Computed values

An O atom (neighbours Ga at 1.81 Å (which has 4 O), Ga at 1.84 Å (4 O), In at 2.21 Å (6 O); H at 2.24 Å; 2.24 Å from the defect) at an O vacancy holding two H (charge 0; as two H on metals; the missing O was bonded to 2 In and 1 Zn; nearest metals In at 2.0 Å, In at 2.1 Å, Zn at 2.2 Å, Ga at 2.9 Å and Zn at 3.3 Å) in a-InGaZnO4 (cooling rate 3 K/ps) was studied in LAK on r2SCAN geometries (remark: such values missed their lab check; a learned potential made the glass), where its quadrupole coupling C_Q of ¹⁷O equals 4.97 MHz and its field-gradient asymmetry η equals 0.50.